Calculated properties

Ga3Au5Sr2 (Ibam) was studied in r2SCAN, where its Fermi-level density of states equals 0.38 per eV per atom. Within r2SCAN, lammerite (Cu3As2O8) (P21/c) is found to have an electron effective mass m_e* at 13° from the (001) normal of 5.1 m0, an effective mass m_n* for electrons 13° away from the a axis of 30 m0 and an electron mass parallel to the b-axis of 34 m0.